First-principles data

ZnBeSnSiN4 (Pc); HSE; calculated electronic band gap 3.6 eV
cubic WRe2Ge (Fm-3m); r²SCAN; net spin moment 0.0 μ_B/atom
orthorhombic CsHfZrTi4GaSi9Te2 (Pmm2); r2SCAN+rVV10; volume per atom 18 Å³ per atom
triclinic YSc2Ge6SbTe12 (P-1), (10-1) surface plane; r²SCAN; surface energy per unit area 0.2 J/m2
monoclinic BiCu24As7SeS31 (Cm); r2SCANh; ΔHf -0.3 eV atom⁻¹
bixbyite-type Fe2O3; r2SCAN+U, for its lowest face; E_surf 0.98 J/m2
cubic Mg12Zn3TcTe16 (I-43m); r2SCANh; volume per atom 33 Å³ per atom
tetragonal LiBiS2 (I4_1/amd); r2SCAN+rVV10; crystal density 5.46 g cm⁻³; decomposition energy (negative if stable) 13 meV per atom; E_coh per atom 3.42 eV atom⁻¹
MgPdS (F-43m); r²SCAN; volume per atom 18 Å³ per atom
tetragonal Zn2AuAlTe4 (I-42m); r²SCAN; calculated electronic band gap 1.2 eV
LiVO3 (C2/c); r²SCAN; net spin moment 0.0 μ_B/atom
C15 NbCo2 (Fd-3m), (111) surface; r²SCAN; surface energy per unit area 2.8 J/m2
Ta7WSi16 (I4/mmm); r²SCAN; net spin moment 0.0 μ_B/atom
rhombohedral Co7Al11 (R-3m); r²SCAN (remark: the magnetic order is undecided); highest magnetic moment on any atom 0.54 μ_B; volume magnetization μ0M 0.00 T; absolute DOS spin polarization at EF 0.00 %; lowest energy among non-FM spin configurations, referenced to FM -1 meV per magnetic atom
monoclinic La2BiO2 (P2_1/c); HSE06 with spin-orbit coupling; calculated electronic band gap 0.3 eV
Ta3Ru12Ga10Ge (Cmmm), (010) surface; the study of adsorption in HSE06 (starting from r2SCAN's structures); hydrogen adsorption energy calculated with the HSE06 hybrid functional -0.23 eV; ΔE_ads(CO) at the HSE06 level -0.14 eV; atomic hydrogen adsorption energy minus CO adsorption energy with the HSE06 hybrid functional -0.08 eV
monoclinic TlBa2F7 (P2_1/c); r²SCAN; crystal density 6.16 g cm⁻³; decomposition energy (negative if stable) -30 meV per atom; E_coh per atom 4.61 eV atom⁻¹
tetragonal NiCu2AgAuAl2 (P4/nmm), (001) surface plane, slab: large; BEEF-vdW, on RPBE's structures; O adsorption energy (BEEF-vdW) 1.72 eV
Na2HgF4 (Fd-3m); r2SCAN+rVV10; vertical energy gap from the conduction band edge to the next band up 2.27 eV; minimum VB1–VB2 splitting over states near the VBM 0.00 eV; hole effective mass in the lightest direction 5.09 m_0; mh* along the heaviest direction 5.09 m_0; splitting between the spin-up and spin-down valence band maxima 0.00 eV; splitting between the top two valence bands at the VBM 0.00 eV
HfPd2Ag (I4/mmm); r²SCAN; ΔHf -0.6 eV atom⁻¹
antifluorite Li2Te; optB86b-vdW; calculated electronic band gap 2.5 eV
ScZr3C3N (R3m); r²SCAN; shear modulus 163 GPa; elastic modulus 392 GPa
cubic Pd2TaGa (Fm-3m), (211) surface plane; r²SCAN; surface energy per unit area 1.8 J/m2
monoclinic ZnInAlSnN4 (P2_1); r2SCAN+rVV10; compression modulus 165 GPa